DFT results

Compound, Case, Method, Remark, ⁶⁷Zn quadrupolar coupling constant C_Q [MHz]
a-InGaZnO₄ at a low density of 5.24 g/cm³, "Zn atom (bonded to 4 O at 1.89 to 2.17 Å), pristine structure from quench run 3", r²SCAN with semicore states, such values missed their lab check; a learned potential made the glass, 31.0